formula  space group  system  theory  ab-plane electron-phonon resistivity at 300 K [μΩ·cm]  phonon-limited resistivity along the c axis at 300 K [μΩ·cm]  EPC constant λ  electron mean free path at 300 K [nm]
TaTiMo  No. 156  lattice parameters set to TaWMo values  DFT-PBEsol  28.12  20.04  0.644  3.784